First-principles data

compound, space group, system, theory, coherence fraction κ_C/(κ_P + κ_C) at 300 K from r2SCAN BTE calculations with one element's mass modified [%], "Γ_4ph/Γ_total of heat-carrying phonons at 300 K (r2SCAN, BTE, mass of one element changed) [%]", "phonon mean free path at 50% cumulative lattice thermal conductivity at 300 K (BTE, r2SCAN, one element's mass changed) [nm]", BTE-calculated LTC along the a axis at 300 K using r2SCAN with one element assigned a different mass [W/(m K)], r2SCAN lattice thermal conductivity κ_lat in the b direction at 300 K from the Boltzmann transport equation with one element's mass altered [W/(m K)], "κ_ph ∥ c (300 K, phonon BTE, DFT-r2SCAN, modified mass for one element) [W/(m K)]"
CdZnSn2As4, I-4, "temperature: 300, mass of: Cd, mass: 200.6", "Boltzmann equation in r²SCAN+rVV10, with Cd's mass set to 200.6", 0.89, 15.1, 261.6, 7.84, 7.84, 7.44